First-principles data

GaI2 (C2), (100)-oriented surface, 20.6 Å thick film | rMS-RPBEl | EA: 3.7 eV
MgCuAs (P3m1), (11-20)-oriented surface, 8.2 Å thick film | GGA-PBEsol | EA: 4.2 eV
KP (P212121), (100)-oriented surface, 6.0 Å thick film | r²SCAN | EA: 1.6 eV
ordered GeSe0.5Te0.5 (Cm), (010)-oriented surface, 8.1 Å thick film | GGA-PBEsol | EA: 4.2 eV
Mg3BN3 (P4/mmm), (110)-oriented surface, 4.4 Å thick film | HSE | EA: 2.8 eV
Ba2Pt3 (Cmce), (110) surface, 4.9 Å film | r²SCAN | EA: 2.6 eV
RbAgH2Br4 (I222), (100)-oriented surface, 9.2 Å thick film | GGA-PBEsol | EA: 3.3 eV
HfTi2GeO8 (Immm), (001) surface, 9.8 Å film | GGA-PBEsol | EA: 5.6 eV